Simulation summary

polar orthorhombic (Pca21) HfO2 with Si on 6.25% of the cation sites, with the dopants filling adjacent cation planes in turn, normal to the polar phase's c axis, stress-free, Hf30Si2O64 cell, uniform polarization reversal with the polar and spacer layers swapping roles | r2SCAN+rVV10 (remark: another path to the same state is lower) | volume per cation site (at the transition state): 34.91 Å³ | theoretical band gap (at the transition state): 5.2 eV
(001) face of silicon (2×1 structure, rest of the surface covered with H), band of the antisymmetric C-H stretch of CH3 bonded to Ge (2 modes per cell) at the reacting site after the step SiH3CH3(g) → SiH3* + CH3* (at neighbouring atoms of two dimers in one row (bare Ge and bare Ge)), lateral cell size 2.4 nm² | DFT-PBEsol (remark: the product may have lower forms) | mean length of the stretching bonds: 1.101 Å
zinc blende CdS, W-for-Cd substitution (W_Cd) | r2SCAN with HSE06 band edges (remark: spin-orbit coupling matters here, and is left out; less sure for a partly filled d or f shell) | transition level above valence band (+2/+1): 1.82 eV | transition level below conduction band (+2/+1): 0.29 eV
SiO2/Si0.5Ge0.5(001) strained to Si, Ge atom (bonded to 1 B at 2.08 Å, 2 Si at 2.43 to 2.44 Å and 1 Ge at 2.45 Å; bonded to the added B; 2.0 Å into the Si0.5Ge0.5 from the interface) at a Si dangling bond (backed by two Si and one Ge, a centre of the Pb family) with B in place of the Si (charge 0; 1.2 Å into the Si0.5Ge0.5 from the interface) in a stack | r2SCAN ΔSCF on HSE06 geometries (remark: atoms' shifts narrowly missed their lab check; one small model of the interface; the alloy is an ordered stand-in) | core-level Ge 2p binding-energy shift (relative to the mean line inside the Si0.5Ge0.5 without the defect): -0.08 eV
bare surface of noncrystalline InGaZnO4, etch step PF3(g) → F (on 1 In and 1 Zn) + PF2 (on 1 O) (PF3 breaking its P-F bond), periodic slab with a lateral area of 1.16 nm² | transition-state theory on RPBE//r2SCAN+rVV10 (remark: not checked against measurements; one patch of a glass that a learned potential made) | log10 of the rate of crossing the barrier in s⁻¹ (from the gas at 1 Torr, per free site, 25 °C): -12.2 | log10 of the rate of crossing the barrier in s⁻¹ (from the gas at 1 Torr, per free site, 250 °C): -6.8 | log10 of the rate of crossing the barrier in s⁻¹ (from the gas at 1 Torr, per free site, 600 °C): -3.6
TaCl5 on Ir(111) bearing a (2×2) quarter layer of O at fcc sites, not dissociated, surface concentration 0.98E14 cm-2 | rev-vdW-DF2 (remark: not checked against measurements; at best metastable, as a reacted form is lower in r2SCAN+rVV10; a bond of the surface opens) | adsorption energy (negative if bound): -2.48 eV
vertical stack of monolayer MoSe2 (top) and polar monolayer CuBiP2Se6 (bottom), (2×2)/(1×1) supercell, lattice mismatch taken up by the polar layer, its dipole and Cu side facing MoSe2 | rev-vdW-DF2 (remark: not checked against measurements) | valence band maximum relative to the vacuum above: -5.539 eV | conduction band minimum relative to the vacuum above: -4.390 eV
clean NiSi(010) surface (indexed in Pnma with b as the shortest axis), surface Si atom (bonded to 4 Ni and Si, and to Cl of the adsorbate; 0.1 Å above the adsorbate-free surface's top heavy atom) beside intact adsorbed MoOCl4, coverage = 0.89/nm2 | PBEsol ΔSCF on r2SCAN+rVV10 geometries (remark: its lab check passed, but had no case like this; the thin slab distorts; the surface is metastable, as it has a lower form; at best metastable, as a reacted form is lower) | core-level Si 2p3/2 binding energy (from the Fermi level, calibrated to one measured line): 100.01 eV | core-level Si 2p3/2 binding-energy shift (relative to the substrate's own line): 0.24 eV
wurtzite AlN co-doped with Zn (16.7% of cation sites) and Ti (16.7% of cation sites), fully relaxed, single Al32Zn8Ti8N48 SQS | DFT-r2SCAN (remark: not checked against measurements) | lattice constant a: 3.168 Å | lattice constant c: 5.039 Å
regular network Si-O bond near the interface of a-SiO2 with an a-La2O3 overlayer, 2.7 Å into the amorphous SiO2 from interface 1, total charge 0, reaction: Si-O + H2O → Si-OH + H-O | r2SCAN+rVV10 (remark: one path at one site in one model; not checked against measurements) | reaction energy (final less initial state): -1.57 eV
amorphous In-Ga oxide (In:Ga = 1:5), In atom (neighbours O at 2.06, 2.09, 2.16, 2.17, 2.27 and 2.29 Å; nearest metal Ga at 2.92 Å; 6.08 Å from the defect) at an O vacancy holding one H (charge 0; as H on metal; the missing O was bonded to 3 Ga; nearest metals Ga at 1.8 Å, Ga at 2.1 Å, Ga at 2.3 Å, Ga at 3.2 Å and Ga at 3.3 Å) | DFT-r2SCAN (remark: a learned potential made the glass; it may ionize in a larger cell; this form is never the stable one in HSE06) | net s spin on the atom (in its PAW sphere): 0.002 electrons | net p spin on the atom (in its PAW sphere): 0.000 electrons | net d spin on the atom (in its PAW sphere): 0.000 electrons
self-trapped holes (a peroxide at charge +2) in amorphous Ga-Zn oxide (Ga:Zn = 5:1), on atoms within a few Å of an O site at the top of the valence band, originally bonded to Zn at 1.89 Å, Ga at 1.90 Å, Zn at 1.95 Å | DD-PBE0 (remark: a learned potential made the glass; not checked against measurements, and a related check on crystals missed; a single hole may be bound too weakly; one site in one model) | effective correlation energy U: -0.78 eV
amorphous SiO2 on an amorphous InGaZnO4 substrate, O atom (bonded to 2 Ga at 1.81 to 1.82 Å with an angle of 112°; 1.8 Å from the defect's centre; 3.9 Å into the amorphous InGaZnO4 from the interface) at a Ga vacancy with added H (charge +1; spin moment 1 μB; 2.8 Å into the amorphous InGaZnO4 from the interface) in a stack | DFT-HSE06 (remark: one small model of the interface; includes a wider rearrangement of the stack) | intrinsic-atomic-orbital (IAO) charge of O (ground state): -0.82 e
Si-N bond breaking in silicon nitride (modeled by the cluster Si(NHSiH3)2F-NHSiH3) by H2O with assistance from 1,2-ethanediamine in aqueous solution, 3 added explicit waters, c(etchant) = 1 mol/L, along the associative path | ωB97M-V/SMD//B3LYP-D4 (remark: this method missed its lab check) | Gibbs energy of the reactant complex relative to the separated reactants (25 °C): 24.8 kJ/mol | Gibbs energy of the first transition state relative to the separated reactants (Si-O forms, 25 °C): 43.2 kJ/mol | Gibbs energy of the first intermediate relative to the separated reactants (adduct, 25 °C): 27.9 kJ/mol | Gibbs energy of the second intermediate relative to the separated reactants (adduct, 25 °C): 4.2 kJ/mol | Gibbs energy of the third transition state relative to the separated reactants (H transfer, 25 °C): 32.3 kJ/mol | Gibbs energy of the third intermediate relative to the separated reactants (adduct, 25 °C): 10.0 kJ/mol
an isolated pair of neutral F atoms, lowest electronic state found, spin-unrestricted | scalar-relativistic Hartree-Fock (remark: unlike r2SCAN's) | net number of unpaired spins (0.5 Å apart): 4 | net number of unpaired spins (0.6 Å apart): 2
gaseous Ir(SiH3)(CO), name: carbonyl(silyl)iridium | ωB97M-V//ωB97X-D3(BJ) | ground-state spin multiplicity: 1
hydroxylated α-Al2O3(0001) (15.3 nm⁻² bridging OH) with 10.2 nm⁻² of the OH exchanged for Cl, reaction OH(surface) + 1/2 Cl2(g) → Cl(surface) + 1/2 O2(g) + 1/2 H2(g), lateral cell area of 1.37 nm² | rev-vdW-DF2//r2SCAN+rVV10 (remark: not checked against measurements; a rebuilt layer, which a real surface needn't reach) | mean reaction energy (from zero up to this coverage): 1.91 eV
the reaction CH3CHC(O)CHCHCCH* → CH2CHC(O)CHCHCCH* + H* on Mo(110) | harmonic transition-state theory on rev-vdW-DF2 (remark: this method missed its lab check on barriers) | log10 of the forward rate constant in s⁻¹ (200 °C): 9.6 | log10 of the forward rate constant in s⁻¹ (300 °C): 10.1 | log10 of the forward rate constant in s⁻¹ (400 °C): 10.4 | log10 of the backward rate constant in s⁻¹ (300 °C, per site at unit coverages): 4.2
coherent, periodic (110) multilayer of perovskite-phase SrTiO3 and CaTiO3, alternating 1 and 1 cation layers, zero stress, space group P42mc, pseudocubic axes with a ≤ b | PBEsol on r2SCAN+rVV10 geometries (remark: this method missed its lab check) | optical permittivity along a: 6.09 | optical permittivity along b: 6.09 | optical permittivity along c: 5.61
V_O defect in the interface region of a-HfO2 on a-InGaZn4O7, 1.8 Å into the amorphous HfO2 from interface 1, total charge 0, reaction: the O vacancy + H2 → 2 H on its cations | RPBE (remark: one path at one site in one model; may include a change elsewhere in the stack; not checked against measurements) | reverse barrier: 1.29 eV
gas-phase dissociative electron attachment e⁻ + MoMeCl3 → MoMeCl2 + Cl⁻ | r2SCAN-D4//ωB97X-D3(BJ) (remark: not checked against measurements) | thermochemical threshold energy at 0 K: 0.39 eV
Ge–H oxidation reaction of GeF3-H with the HO2⁻ ion in aqueous solution, 3 more waters included explicitly, 1 mol dm⁻³ etchant, oxidation proceeds stepwise | r2SCAN-D4/SMD//B3LYP-D4 (remark: this method missed its lab check; no saddle was found, so a constrained structure stands in for it; in ωB97M-V/SMD it lies below a neighboring minimum, so is no barrier from that side) | Gibbs energy of the first transition state relative to the separated reactants (Ge-O forms, 25 °C): 25.0 kJ/mol
RuCp2 adsorbed on α-cristobalite SiO2(101) with 2.4 OSiMe3 and 2.4 OH per nm², coverage 0.61 per nm², intact | HSE06-D3//r2SCAN+rVV10 (remark: not checked against measurements; one of several forms of this termination) | adsorption energy (negative if bound): -0.54 eV
substitutional P at the Mo site 0.6 Å below the Si-terminated Mo3Si(110) surface, structural relaxation displaces phosphorus from the site | rev-vdW-DF2 (remark: this method missed its lab check on pure metals) | substitution energy (P taken from gaseous PH3 minus 3/2 H2, Mo returned to solid Mo): 0.38 eV | segregation energy (from the like site 4.1 Å deep, negative if this site is favored): -0.28 eV